Q: What does PBEsol ΔSCF on r2SCAN geometries give for a substitutional phosphorus impurity at the selenium site (P_Se) in 2H-tungsten diselenide (2H polytype, at the measured lattice, charge -1, atom: W with 1 P at 2.44 Å and 5 Se at 2.52 to 2.54 Å, 2.4 Å from the defect) (remark: such values missed their lab check, which had only other elements)?
A: The ΔEB(W 4f) relative to the perfect crystal is -0.57 eV.

Q: What does PBEsol ΔSCF on r2SCAN geometries give for a W atom (bonded to 2 O at 2.03 to 2.17 Å and 8 W at 2.62 to 3.20 Å; 4.6 Å from the defect's centre; in the electrode's outer plane) at Cl on O's site (1.8 Å into the amorphous Al2O3 from the electrode's outer plane) in a stack of W(110)/amorphous Al2O3/W(110) with an excess of 6.2 O atoms nm⁻² (remark: atoms' shifts narrowly missed their lab check; one small model of the interface; the stack has a lower, rebuilt form; includes a wider rearrangement of the stack; atoms move off their sites)?
A: The W 4f core-level shift relative to the same atom in the defect-free structure is -0.53 eV, the initial-state component of the W 4f CLS vs. the same atom in the defect-free cell is -0.55 eV and the final-state contribution to the W 4f core-level shift relative to the same atom without the defect is 0.02 eV.